Calculated properties

Task: estimate the DFT-r2SCAN result for the (011) facet of Na₂LiNbO₄ (space group P2/c).
Answer: surface energy 0.65 J/m²

Q: What does DFT-r2SCAN give for the (001) surface of Ac4Mg7Ge6 (space group C2/m)?
A: The surface energy is 0.84 J/m².

Task: estimate the DFT-r2SCAN result for the (210) surface of RuGe (space group Pm-3m).
Answer: surface energy 1.52 J/m²

Q: What does DFT-r2SCAN give for the (120) facet of CsCuS₄ (space group P2₁2₁2₁) (remark: perhaps lowered by a distortion)?
A: The surface energy is 0.27 J/m².